A (11-20)-oriented film of Ho2CF2 (film thickness ~7 Å) was studied in PBEsol, where its net spin moment equals 1.6 μ_B/atom.
a tetragonal VTi2Ge2(100) slab (P4/mbm) (slab thickness = 9.8 Å) was studied in r²SCAN+D3(BJ)-ATM, where its net spin moment equals 0.5 μ_B/atom.
an orthorhombic AlPt3Fe2(010) slab (Cmmm) (slab thickness = 17.5 Å) was studied in r2SCAN, where its net spin moment equals 1.2 μ_B/atom.
WCo2Ni (I-4m2) was studied in HSE06, where its net spin moment equals 0.7 μ_B/atom.